DFT results

Q: What does TASK give for Cr_V in orthorhombic Ca3VN3 (Cmcm) (1 in 4)?
A: The net spin magnetisation per cell is 1 Bohr magnetons and the largest local magnetic moment (spin contribution) is 1.129 Bohr magnetons.

Q: What does r2SCAN+SOC give for neutral V_H (site 2 of 2) in tetragonal Mg2CoH5 (P4/nmm) (32-atom cell)?
A: The net spin magnetisation per cell is 0.999 Bohr magnetons, the largest local magnetic moment (spin contribution) is 0.508 Bohr magnetons and the largest single-atom μ_orb (magnitude) is 0.035 Bohr magnetons.

Q: What does BEEF-vdW give for Fe_Si in orthorhombic Mg2GeSiN4 (Pmn2_1) (1 in 4)?
A: The net spin magnetisation per cell is 4 Bohr magnetons and the largest local magnetic moment (spin contribution) is 3.016 Bohr magnetons.

Task: estimate the N12-SX result for I_Se (site 3 of 3) in a sheet of VPtSe3Te (16.7% I).
Answer: net spin magnetisation per cell 1.221 Bohr magnetons and largest local magnetic moment (spin contribution) 1.175 Bohr magnetons

Task: estimate the GGA-PBEsol result for Pt_Zn in cubic ZnS (1 in 16).
Answer: net spin magnetisation per cell 2 Bohr magnetons and largest local magnetic moment (spin contribution) 0.745 Bohr magnetons

Q: What does r²SCAN give for Fe_Si in beta-Y2Si2O7 (C2/m) (1 in 6)?
A: The net spin magnetisation per cell is 4 Bohr magnetons and the largest local magnetic moment (spin contribution) is 3.053 Bohr magnetons.

Q: What does r²SCAN give for Pb_Ag in hexagonal Co2AgAl (P-6m2) (1 in 9) (remark: doubtful)?
A: The net spin magnetisation per cell is 25.02 Bohr magnetons.

Task: estimate the r2SCAN-L result for N_O (site 4 of 8) in monoclinic CdZnGeO4 (Cm) (12.5% N).
Answer: net spin magnetisation per cell 1 Bohr magnetons and largest local magnetic moment (spin contribution) 0.466 Bohr magnetons

Q: What does GGA-PBEsol give for neutral V_Zn (6-fold site) in monoclinic MgZn3Sn2O8 (C2/m) (28-atom cell)?
A: The net spin magnetisation per cell is 2 Bohr magnetons and the largest local magnetic moment (spin contribution) is 0.214 Bohr magnetons.

Q: What does LAK give for a neutral Te-on-Zn antisite (next to 4 Te) in Zn2SeTe (Pmm2) (24-atom cell) (remark: doubtful)?
A: The net spin magnetisation per cell is 0.272 Bohr magnetons and the largest local magnetic moment (spin contribution) is 0.062 Bohr magnetons.

Task: estimate the GGA-PBEsol result for Zr substituting for In in CuInTe2 (I-42d) (1 in 10) (remark: doubtful: the moment doesn't fit the electron count, so bands are partly filled on this k-mesh).
Answer: net spin magnetisation per cell 0.750 Bohr magnetons and largest local magnetic moment (spin contribution) 0.368 Bohr magnetons

Q: What does GGA-PBEsol give for Mg_Tl in rhombohedral ScTlIn2Cl6 (R3) (1 in 4)?
A: The net spin magnetisation per cell is 1 Bohr magnetons and the largest local magnetic moment (spin contribution) is 0.214 Bohr magnetons.